When an O atom (bonded to 1 In and 2 Ga; to 2 In and 2 Ga without the defect; 3.24 Å from the defect) at an O vacancy holding one H (charge +1; as H on metal; the missing O was bonded to 3 Ga; nearest metals Ga at 1.6 Å, Ga at 2.1 Å, Ga at 2.7 Å, Ga at 2.8 Å and In at 3.3 Å) in a-InGaZnO4 model prepared by cooling at 3 K/ps is calculated with HSE06 on r2SCAN geometries (remark: such values missed their lab check; a learned potential made the glass; includes a lasting rearrangement of the glass), the ¹⁷O quadrupole coupling C_Q (eQV_zz/h) is 3.65 MHz.